crystal  space group  case  method  remark  result
one sulfur atom on free-standing monolayer hexagonal BN with a six-atom pore (one missing hexagon)  -  at its landing site  HSE06-D3(BJ) on r2SCAN+rVV10 geometries  -  calculated E_LUMO − E_HOMO at Γ (66 sheet atoms per periodic cell) 3.27 eV
vacuum-separated HfO2 (-111) slab containing 5 cation layers and constructed from the monoclinic structure (space group P21/c)  -  after adsorption of 1 HF per 44 Å² on each of the two surfaces  r2SCAN+rVV10  not checked against measurements  ⟨d_bond⟩ in cation layer 1 from the surface (both faces averaged) 2.119 Å; ⟨d_bond⟩ in cation layer 2 from the surface (both faces averaged) 2.127 Å; ⟨d_bond⟩ in cation layer 3 from the surface (both faces averaged) 2.125 Å
single interstitial Co atom in a-SrTiO3  -  charge state +3, E_F at midgap, averaged over the lowest-energy site of each cell  DD-PBE0 on r2SCAN geometries  not checked against measurements; a learned potential made the glass  E_sol vs. isolated Co atom -3.23 eV
amorphous In-Ga oxide (In:Ga = 1:5)  -  Ga atom (bonded to 4 O; 3.03 Å from the defect) at interstitial H (charge -1; as a hydroxyl; nearest metals Ga at 2.5 Å, Ga at 2.6 Å, Ga at 2.8 Å, Ga at 3.0 Å and Ga at 3.2 Å)  HSE06 on r2SCAN geometries  such values missed their lab check; a learned potential made the glass; metals trap two of the electrons, and in HSE06 such forms are almost never as stable as charge +1; includes a lasting rearrangement of the glass  quadrupole interaction constant C_Q of the ⁷¹Ga nucleus -8.5 MHz
β-Si3N4(0001) with 6.0 NH2 and 6.0 NH per nm²  -  reaction N-H* + Y(MeCp)3 → N-Y(MeCp)2* + MeCpH (first ligand exchange), 1.50 nm² cell  r2SCAN+rVV10  -  new Y-N bond length in the product 2.20 Å
cation–anion codoped Pca2₁ ZrO2 (La on 3.12% of cation sites, H on 1.56% of anion sites)  -  zero stress, single Zr31LaO63H SQS, homogeneous polarization switching via Pbcm, O ions crossing the cation planes  DFT (r2SCAN)  not checked against measurements  activation barrier for ferroelectric switching 140.6 meV per formula unit; end-point energy difference of the switching path (final minus initial) at fixed dopant arrangement 0.0 meV per formula unit; spontaneous polarisation along c, taken as half the switched charge 67.4 μC/cm²
amorphous indium gallium zinc oxide with an atomic ratio of In:Ga:Zn = 2:3:1  -  O atom (bonded to 1 In and 2 Ga; 3.40 Å from the defect) at an O vacancy holding one H (charge -1; as H on metal; the missing O was bonded to 1 In, 2 Ga and 1 Zn; nearest metals In at 1.6 Å, Ga at 2.0 Å, Ga at 2.1 Å, Zn at 2.7 Å and Ga at 3.5 Å)  DFT (r2SCAN)  such values missed their lab check; a learned potential made the glass; it may ionize in a larger cell; metals trap two of the electrons, and in HSE06 such forms are almost never as stable as charge +1  ¹⁷O QCC (C_Q) 4.77 MHz; asymmetry η_Q of the quadrupole coupling tensor 0.60
hexagonal SiC  #186  Si-site B impurity at the basal 90° Shockley partial dislocation with C core, 4H polytype, Burgers vector 1/3⟨1-100⟩, line along ⟨11-20⟩, glide plane (0001), core structure: glide set, with the single-period reconstruction, one defect per 12.3 Å of line  HSE06 on r2SCAN geometries  the same calculation in r2SCAN missed its lab check in Si  E_b to the dislocation (q = -1, E_b > 0 attractive) 0.52 eV; E_b to the dislocation (q = 0, E_b > 0 attractive) 1.65 eV
HfSSe (S-Hf-Se from the bottom) on SnS2 bilayer with the top layer displaced halfway from the AbC AbC toward the AbC BcA stacking  -  stacking notation starts at the bottom, capitals mark anions, common in-plane lattice imposed on the layers  HSE06-D3(BJ) on r2SCAN+rVV10 geometries  not checked against measurements  electrostatic potential jump from the vacuum below to the vacuum above -13.7 mV
polar orthorhombic Pca21 phase of HfO2 with selenium on 3.12% of the anion sites  -  stress-free Hf32O62Se2 cell, monodomain, 1 = long axis, 3 = polarization direction with fluorite as the nonpolar reference  hybrid DFT (HSE06)  not checked against measurements  e33 -1.40 C m⁻²; e31 -1.63 C m⁻²; e32 -1.74 C m⁻²; e15 -0.29 C m⁻²; e24 0.55 C m⁻²
alpha-cristobalite SiO2 (101) surface carrying 4.9 × 10¹⁴ single silanols/cm²  -  band of the O-H stretch of hydrogen-bonded OH bonded to Si (one mode per cell) at the reacting site before the step Hf-O-H* + Ti(OMe)4 → Hf-O-Ti(OMe)3* + MeOH (earlier: HfCl4 binds at O-H and loses Cl as HCl, then H2O replaces the grafted group's Cl with OH, releasing HCl (three times)), in-plane cell area of 1.6 nm²  r2SCAN+rVV10  -  mean internuclear distance r of the bonds taking part in the stretch 0.982 Å; k_∥ (Cartesian, interatomic, along the bond) 39.9 eV/Å²; H-bond contact distance between H and O 1.77 Å
gas-phase insertion reaction of SiHCl with SiH3N(CH3)2 giving CH3N(CH3)SiH2SiH2Cl  -  -  transition-state theory with Eckart tunneling on PBE0-D3(BJ)//ωB97X-D3(BJ)  the same calculation in ωB97M-V missed its lab check on rates; overstated, as the saddle lies below the reactants; may be far slower at low pressure  common logarithm of the high-pressure limiting rate coefficient in cm³ molecule⁻¹ s⁻¹ at 100 °C -9.4; common logarithm of the high-pressure limiting rate coefficient in cm³ molecule⁻¹ s⁻¹ at 200 °C -9.8; common logarithm of the high-pressure limiting rate coefficient in cm³ molecule⁻¹ s⁻¹ at 300 °C -10.5; common logarithm of the high-pressure limiting rate coefficient in cm³ molecule⁻¹ s⁻¹ at 400 °C -11.1
2-atom Rh cluster on the clean buckled-dimer Si(100)-p(2×2) surface  -  lowest energy found, reactions with the surface allowed  rev-vdW-DF2  the same calculation in r2SCAN+rVV10 missed its lab check; an atom lies within the surface; the lowest form lies wholly beneath the top layer; it reacts with the surface, and a lower structure may well be missing  binding energy per atom relative to isolated adatoms (positive = bound) 0.48 eV; energy per atom relative to the bulk metal 0.06 eV
layered hexagonal (held flat) Al0.75Sc0.25N with O on 6.25% of anion sites and compensating vacancies on 2.08% of cation sites  -  ε_xx = ε_yy = +1% referred to the wurtzite phase's (0001) plane, one SQS realization, Al35Sc12N45O3  DFT (LDA)  not checked against measurements  film energy relative to the wurtzite-type film 175.9 meV per formula unit
cubic Mo  #229  kink in the [1-11]-oriented step on the (110) surface, kinked vicinal slabs (13 11 -4) and (11 7 -2) without reconstruction, 9.0 and 7.2 Å between kinks, 9.2 and 8.6 Å terraces, both kink types averaged  RPBE on rescaled PBEsol geometries  the same calculation in r2SCAN+rVV10 missed its lab check  estimated mean separation of thermally excited kinks (25 °C, independent-kink approximation) 4400 nm
Mg at the coincidence interface of Mo(110) with bcc Ta(110)  -  most stable site, one solute atom per 0.63 nm², matched at 9:8 surface cells, rotated by 19.5°, Ta strained by 1.1% and 1.1%  DFT (r2SCAN)  an idealized interface, with no sites tried inside the Ta; an atom of the conductor has entered the other material  nearest Mo neighbor distance of the Mg solute 2.76 Å; Bader charge of the magnesium solute 1.56 e; V_Voronoi of the Mg solute 16.0 Å³
fcc Ag Σ11 (113)[1-10] symmetric tilt grain boundary containing N solute  -  areal solute density 1/0.70 nm⁻²  DFT (r2SCAN)  this method missed its lab check  E_seg,min (from a bulk Ag interstitial site, negative if bound) -0.36 eV
decomposition of surface-bound N2H4 to surface-bound NH2NH and hydrogen adatom on Ir(100)  -  -  optB88-vdW//rev-vdW-DF2  the same calculation in rev-vdW-DF2 missed its lab check  activation barrier relative to the adsorbed reactant 0.69 eV; transition-state energy relative to the gas-phase reactant -1.21 eV
amorphous indium gallium oxide with an atomic In:Ga ratio of 1:1  -  O atom (bonded to 2 In and 1 Ga; 3.60 Å from the defect) at an O vacancy (charge 0; the missing O was bonded to 3 In and 1 Ga; nearest metals In at 1.7 Å, Ga at 1.8 Å, In at 2.2 Å, In at 2.6 Å and Ga at 3.0 Å)  DFT (r2SCAN)  not checked against measurements; a learned potential made the glass; with the core hole its sign may differ  initial-state contribution to the O 1s binding energy shift from the average over O atoms in the defect-free film -0.42 eV; initial-state ΔBE(O 1s) vs. the same atom without the defect -0.18 eV
a single Ti adatom at an A step (with a square microfacet) of Os(0001)  -  -  transition-state theory on r2SCAN+rVV10  this method missed its lab check on barriers  terrace hopping rate per path at 25 °C 460000 s⁻¹; terrace hopping rate per path at 100 °C 1.1e+07 s⁻¹; terrace hopping rate per path at 250 °C 4.3e+08 s⁻¹; terrace hopping rate per path at 400 °C 3.3e+09 s⁻¹
reaction Al(C2H5)3* → Al(C2H5)2* + C2H5* on Al-terminated RuAl(100) precovered with 1.9 chd per nm²  -  1.61 nm² cell, chd: 1,3-cyclohexadiene  harmonic transition-state theory on RPBE//rev-vdW-DF2  the barrier may be too high, as the path starts above the reactants' lowest state; may be too fast, as any rise to the separated fragments isn't counted  log10 γ (reaction probability per gas-phase collision with the surface, no blocking by the layer, 300 °C) -14.5
SiH2I2* → SiHI2* + H* on Ni/Si-terminated NiSi(111) with 2.6 preadsorbed PF3 per nm²  -  in-plane cell area 1.16 nm²  r2SCAN+rVV10//rev-vdW-DF2  the same calculation in rev-vdW-DF2 missed its lab check on clean surfaces' barriers; the barrier may be too high, as the path starts above the reactants' lowest state; the layer rearranges into a higher form than its reference, and a lower one may exist; any barrier to entering the layer is left out  transition-state energy relative to the gas-phase reactant 0.06 eV
single interstitial Na atom in a-NbN  -  atom relaxed after insertion at the largest voids, unweighted mean over sites  DFT (r2SCAN)  a learned potential made the glass  QTAIM charge of Na at the saddle point of the hop with the smallest migration barrier 0.79 e; Bader atomic volume of Na at the saddle point of the lowest-barrier jump 6.8 Å³; magnetic moment of Na at the saddle point of the lowest-barrier hop 0 μ_B; nearest-neighbour distance of Na at the saddle point of the lowest-barrier hop 2.11 Å
amorphous gallium zinc oxide with an atomic Ga:Zn ratio of 1:5  -  Zn atom (neighbours O at 1.95, 1.96 and 1.97 Å; nearest metal Ga at 2.68 Å; 4.86 Å from the defect) at an O vacancy holding one H (charge 0; as H on metal; the missing O was bonded to 1 Ga and 2 Zn; nearest metals Zn at 1.8 Å, Zn at 2.1 Å, Zn at 2.7 Å, Ga at 2.7 Å and Zn at 2.8 Å)  HSE06 on r2SCAN geometries  not checked against measurements; a learned potential made the glass; the isotropic part lacks core polarization; this form is never the stable one in HSE06  isotropic HFCC of ⁶⁷Zn 269 MHz; ⁶⁷Zn hyperfine principal value (smallest in magnitude) 258 MHz; principal ⁶⁷Zn HFCC (middle in magnitude) 259 MHz; principal ⁶⁷Zn hyperfine coupling constant of largest magnitude 290 MHz